According to r2SCAN meta-GGA, trigonal InCrTeO₆ (space group No. 150) has an atomic volume of 11.4 Å³ per atom.
At the r2SCAN meta-GGA level, GdMoB4 (space group Pbam) shows an atomic volume of 10.7 Å³ per atom.
According to r2SCAN meta-GGA, tetragonal Nb₂S (space group No. 129) has an atomic volume of 17.6 Å³ per atom.
According to r2SCAN meta-GGA, Sc3SbSe2 (space group P-3m1) has an atomic volume of 22.0 Å³ per atom.
At the HSE06+D3 level, rhombohedral Bi₂SnTe₄ (space group No. 166) shows an atomic volume of 31.9 Å³ per atom.
At the r2SCAN+rVV10 level, orthorhombic Ba₄CuGa₃ (space group No. 25) shows an atomic volume of 32.9 Å³ per atom.
At the r2SCAN meta-GGA level, tetragonal Ti₃AlC (space group No. 127) (NSP calculation) shows an atomic volume of 14.5 Å³ per atom.
At the r2SCAN meta-GGA level, cubic HfNb₂O₇ (space group No. 205) shows an atomic volume of 19.4 Å³ per atom.